- amorphous InGaZnO4 (cooled at 270 K/ps), O atom (bonded to 3 In and 1 Ga; 2.80 Å from the defect) at an O vacancy holding two H (charge 0; as two H on metals; the missing O was bonded to 1 In, 1 Ga and 2 Zn; nearest metals Ga at 1.8 Å, Zn at 2.0 Å, In at 2.2 Å, Zn at 2.3 Å and In at 3.6 Å): LAK on r2SCAN geometries (remark: such values missed their lab check; a learned potential made the glass) quadrupole coupling C_Q of ¹⁷O 2.22 MHz